lithium niobate (Pna21), +2.4% biaxial strain in the (001) plane by GGA-PBEsol → maximum first-shell bond length around lithium 2.748 Å, out-of-plane strain ε⊥ for the (001) orientation -1.551 %